Simulation summary

With HISS, we obtain for the gold-manganese pair (Au_Si–Mn_i) in diamond cubic Si (Fd-3m) (net spin 3 μB at charge +1 and 4 μB at charge 0) (remark: may be a broken-symmetry spin state; this method missed its lab check) a transition level ε(+/0) measured from the VBM of 0.61 eV and a transition level ε(+/0) measured down from the CBM of 0.82 eV.